Computed values

With DFT (PBE), we obtain for Ta3AlC4 [Cmmm, No. 65] a volume per atom of 10.7 A^3/atom.
With PET-OMAD-S (machine-learned potential), we obtain for Sr2TiSnO6 [I4/m, No. 87] (+3% uniaxial strain parallel to [001]) a volume per atom of 12.6 A^3/atom.
With DFT (PBE), we obtain for KLuSTe [R3m, No. 160] a volume per atom of 29.6 A^3/atom.
With DFT (PBEsol), we obtain for FeTi2S2Se2 [C2/m] (at 10 GPa) a volume per atom of 14.5 A^3/atom.